Computed values

In the lab, Bi2O3 (P21/c) shows a cohesive energy of 1735.6 kJ/mol (298 K, standard enthalpy of atomisation). In the lab, Bi2O3 (α (bismite), P21/c) shows a density of 9.371 g/cm³ (298 K, X-ray density). Within r2SCAN+rVV10, Bi2O3 (bismuth oxide) (C2/m, monoclinic) is found to have a density of 9.22 g/cm³, an energy above competing phases of 91 meV/atom and a cohesive energy of 3.95 eV/atom.
intermetallic ScNi2Sn (P6_3/mmc, hexagonal) was studied in r2SCAN, where its density equals 7.40 g/cm³, its energy above competing phases equals 14 meV/atom, its cohesive energy equals 4.67 eV/atom and its states at Fermi level equals 0.57 per eV per atom.
Li2PoBr6 (P-31m, trigonal) was studied in r2SCAN+rVV10, where its density equals 4.63 g/cm³, its energy above competing phases equals -27 meV/atom and its cohesive energy equals 2.70 eV/atom.
In the lab, RbNiF3 (6H, P63/mmc) shows a density of 4.742 g/cm³ (single crystal, X-ray density, X-ray diffraction). cubic rubidium nickel fluoride was studied in r2SCAN+U, where its density equals 4.92 g/cm³ and its energy above competing phases equals -18 meV/atom.
Within r2SCAN, calcium titanium oxide (CaTi2O5) (C2/m, monoclinic) is found to have a density of 3.98 g/cm³, an energy above competing phases of 154 meV/atom and a cohesive energy of 6.46 eV/atom.
Within r2SCAN, LiGe2N3 (Cmc2_1, orthorhombic) is found to have a density of 4.88 g/cm³ and a cohesive energy of 4.33 eV/atom.
Within r2SCAN, intermetallic U3Pd2Ga9 (Immm, orthorhombic) (no spin) is found to have a density of 10.32 g/cm³, a cohesive energy of 3.79 eV/atom and a states at Fermi level of 1.443 per eV per atom.
Within r2SCAN, europium gold silicide (EuAuSi) (Imm2, orthorhombic) is found to have a density of 9.81 g/cm³, an energy above competing phases of 18 meV/atom, a cohesive energy of 4.19 eV/atom and a states at Fermi level of 0.52 per eV per atom.
nickel iron fluoride (NiFeF6) (R32, rhombohedral) was studied in r2SCAN+U, where its density equals 4.06 g/cm³ and its energy above competing phases equals 26 meV/atom.
Within PBE, intermetallic UIr2Zn3 (P6/mmm, hexagonal) is found to have a density of 13.55 g/cm³, an energy above competing phases of 82 meV/atom, a cohesive energy of 4.31 eV/atom and a states at Fermi level of 1.20 per eV per atom.
Within r2SCAN, Cu3Mn3BAs2 (P-62m, hexagonal) is found to have a density of 7.15 g/cm³, a cohesive energy of 3.82 eV/atom and a states at Fermi level of 0.281 per eV per atom.
Within PBE, lead tungsten oxide (Pb2WO5) (I4mm, tetragonal) is found to have a density of 6.85 g/cm³, an energy above competing phases of 68 meV/atom and a cohesive energy of 5.41 eV/atom.
chromium fluoride (Cr3F7) (C2/m, monoclinic) was studied in r2SCAN+U, where its density equals 3.70 g/cm³.
Within PBE, sodium praseodymium telluride (NaPrTe2) (R-3m, rhombohedral) is found to have a density of 5.06 g/cm³.
sodium magnesium thorium oxide (Na2MgThO4) (P2/m, monoclinic) was studied in r2SCAN, where its density equals 5.61 g/cm³ and its cohesive energy equals 5.38 eV/atom.
potassium lithium thallium chloride (KLi2TlCl4) (I422, tetragonal) was studied in r2SCAN+rVV10, where its density equals 3.61 g/cm³ and its cohesive energy equals 3.36 eV/atom.
Within r2SCAN, potassium lutetium mercury fluoride (KLuHgF6) (P-6, hexagonal) is found to have a density of 7.37 g/cm³, an energy above competing phases of 9 meV/atom and a cohesive energy of 4.36 eV/atom.
potassium lead selenide (K2Pb2Se3) (C2/c, monoclinic) was studied in r2SCAN+rVV10, where its density equals 5.02 g/cm³ and its cohesive energy equals 3.23 eV/atom.
In experiments on CuO (C2/c), the cohesive energy is 744.8 kJ/mol (standard enthalpy of atomisation at 298 K). In experiments on CuO (tenorite, C2/c), the density is 6.509 g/cm³ (299 K, X-ray density). Within r2SCAN, CuO (cupric oxide) (P6_422, hexagonal) is found to have a density of 6.77 g/cm³ and a cohesive energy of 4.04 eV/atom.
Within r2SCAN, KSrTiOsO6 (F-43m) is found to have a density of 6.40 g/cm³ and a cohesive energy of 5.71 eV/atom.
Within r2SCAN+rVV10, ordered PtTe1.5Se0.5 (P-3m1, trigonal) is found to have a density of 9.79 g/cm³, an energy above competing phases of 21 meV/atom, a cohesive energy of 4.15 eV/atom and a states at Fermi level of 0.39 per eV per atom.
Within r2SCAN+rVV10, RbMoS2 (C2/c) is found to have a density of 3.78 g/cm³, a cohesive energy of 4.20 eV/atom and a states at Fermi level of 0.548 per eV per atom.
Within r2SCAN+U, sodium silver iron oxide (NaAgFe2O4) (P-3m1, trigonal) is found to have a density of 5.51 g/cm³ and an energy above competing phases of -1 meV/atom.
Experiment gives SbSeI (Pnma) a density of 5.8 g/cm³ (single crystal). SbSeI (Pnma) was studied in r2SCAN+D4, where its density equals 5.57 g/cm³.